According to DD-RSH-CAM, a Pt interstitial defect in ordered Ga0.875Al0.125As [No. 216] (ordered phase of the alloy) has a shortest Pt–Ga bond length, q = 0 of 2.42 angstrom.